With DFT-r2SCAN, we obtain for In2 Mg1 N4 Si1 [I-42m, tetragonal] a density ρ of 5.43 g cm⁻³, a formation energy with respect to competing phases of 61 meV per atom and an atomisation energy per atom of 4.46 eV per atom.
With DFT-r2SCAN, we obtain for a neutral vacancy on the Cd sublattice (V(Cd)) in Cd5 O1 S4 [I-4m2, tetragonal] (Cd-rich) a defect formation enthalpy ΔHf of 3.81 eV.
With DFT-r2SCAN, we obtain for Ba3 O6 S1 [Fm-3m, cubic] a cell volume per atom of 14.7 Å³ per atom.
Calculations on the (015) surface of Ir2Al3 [Immm] with DFT-r2SCAN yield a work function φ of 4.64 eV.
With G0W0 with spin-orbit coupling, we obtain for BaSrTa2O7 [Immm] a theoretical bandgap energy of 4.20 eV.
With DFT-r2SCAN, we obtain for the (132) surface plane of C16 Sn1 Ta8 Ti7 [P-1, triclinic] a γ_surf of 1.55 J/m^2.
Calculations on a neutral vacancy on the Bi sublattice (V(Bi)) in Bi1 Cd1 Sb1 [P1, triclinic] (Bi-rich) with r2SCAN+rVV10 yield a defect formation enthalpy ΔHf of 0.63 eV.
Calculations on the (101) surface plane of As1 P3 Sn2 Zn2 [C2, monoclinic] with DFT-r2SCAN yield a γ_surf of 0.83 J/m^2.
Calculations on the (100) surface plane of antiperovskite Eu3PbO with DFT-r2SCAN (remark: on the Eu2O side of (100), N next to Eu, H to O) yield an EFS(NH3 dissociation, adjacent fragments, r²SCAN) of 0.12 eV.
With r2SCAN+rVV10, we obtain for the (10-1) surface plane of ordered In0.25Ga1.75Se5 [Cm, monoclinic] a γ_surf of 0.15 J/m^2.
With an optimally tuned hybrid (PBE-based), we obtain for monoclinic GaTe [C2/m] a tuned fraction of short-range exact exchange of 29.3 % and a spread of the Wannier function used for tuning of 3.46 Å².
Calculations on TmSb15Br48 [Cm] with HSE06+D3 yield a formation enthalpy of -0.70 eV per atom.
Calculations on Al2 Ru1 [I4/mmm, tetragonal] with DFT-r2SCAN yield an energy cost of the most favourable interchange of two atoms of different species of 3.38 eV.
Calculations on the (11-21) surface plane of β-diniobium nitride with DFT-r2SCAN yield a work function φ of 4.08 eV.
Calculations on B1 Sc1 Zr3 [Pm-3m, cubic] with DFT-r2SCAN yield a density ρ of 5.12 g cm⁻³, an atomisation energy per atom of 5.56 eV per atom and an electronic DOS g(EF) of 1.06 per eV per atom.
With DFT-r2SCAN, we obtain for a F interstitial defect (F(i)) in Hf5 N1 Si3 [P63/mcm, hexagonal] a M_tot(host cell + one F atom) − M_tot(host cell) of 0.00 Bohr magnetons.